Within r²SCAN, HfZrTa2Sn2 in I4mm is found to have an elastic constant C11 of 161 GPa, an elastic constant C12 of 147 GPa, an elastic constant C13 of 97.4 GPa, an elastic constant C33 of 261 GPa, an elastic constant C44 of 43.8 GPa and an elastic constant C66 of 142 GPa. scheelite-type CrYO4 was studied in GW (G0W0@HSE06), where its theoretical band gap E_g equals 2.40 eV. TaBe in Cmcm was studied in r²SCAN, where its electron population outside the atomic regions per formula unit equals 0.68. Within r²SCAN, RuNi3Y2P4 in P-4m2 is found to have a 4d-projected electron count per Y site in the occupied bands of 2.3, a DOS-weighted average of E − E_F over occupied Y 4d states of -3.66 eV, a 3d-projected electron count per Ni site in the occupied bands of 8.8, a DOS-weighted average of E − E_F over occupied Ni 3d states of -2.93 eV, a 4d-projected electron count per Ru site in the occupied bands of 7.4 and a DOS-weighted average of E − E_F over occupied Ru 4d states of -3.08 eV. Within r²SCAN, AgLi2GeF8 in Cmmm is found to have a theoretical smallest direct gap of 1.34 eV. Al3IrY2 in P6_3/mmc was studied in r²SCAN, where its Y-4d N(E_F) per eV per Y atom equals 0.46, its Ir-5d N(E_F) per eV per Ir atom equals 0.28 and its Al-3p N(E_F) per eV per Al atom equals 0.16. Within r²SCAN, Pd4BaSi4 in I4/m is found to have an elastic constant C11 of 169 GPa, an elastic constant C12 of 99.1 GPa, an elastic constant C13 of 60.8 GPa, an elastic constant C33 of 263 GPa, an elastic constant C44 of 26.2 GPa and an elastic constant C66 of 55.3 GPa. Rb4IO5 in I4 was studied in r²SCAN, where its average volume per atom equals 20.4 Å^3/atom. CuSm2RbSe4 in Cmcm was studied in r²SCAN+rVV10, where its average electron effective mass equals 0.59 m_0. ZnTi2Sn2O7 in C2/c was studied in r²SCAN+rVV10, where its elastic constant C44 equals 20.6 GPa, its elastic constant C55 equals 18.3 GPa, its elastic constant C66 equals 9.6 GPa, its elastic constant C15 equals -10.0 GPa, its elastic constant C25 equals 3.8 GPa and its elastic constant C35 equals -6.8 GPa. Within r²SCAN, InAg5 in Cmmm is found to have a formation energy from the elements of -0.03 eV per atom. Within r²SCAN, SnZnPt in F-43m is found to have a volume-specific absorption cross-section σ_abs/V of a small sphere in H₂O (400–700 nm) of 32 μm²/μm³ and a volume-specific absorption cross-section σ_abs/V of a small sphere in H₂O (700–1350 nm) of 1.6 μm²/μm³. CrLuBa2O6 in Fm-3m was studied in r²SCAN+U, where its E_hull equals 82 meV/atom and its crystallographic density D_x equals 7.33 g/cm^3. Within r²SCAN, ZnCuNiBa in R3m is found to have a Ba-5d N(E_F) per eV per Ba atom of 0.60, a Ni-3d N(E_F) per eV per Ni atom of 0.55, a Cu-3d N(E_F) per eV per Cu atom of 0.10 and a Zn-3d N(E_F) per eV per Zn atom of 0.014. Within r²SCAN shifted to the HSE06 gap, Cs2GeO3 in P2_1/c is found to have a direct absorption onset at α = 1 μm⁻¹ of 5.22 eV, a theoretical blueshift of the absorption onset from the bandgap of 0.44 eV, a direct absorption onset at α = 10 μm⁻¹ of 6.13 eV, an α at 589 nm (direct transitions only) of 0.00 per μm and a theoretical maximum power conversion efficiency of a 0.5 μm thick solar cell from direct absorption of 0.0 %. Fe4Cu3PrO12 in Im-3 was studied in r²SCAN+U, where its elastic constant C11 equals 348 GPa, its elastic constant C12 equals 138 GPa and its elastic constant C44 equals 104 GPa.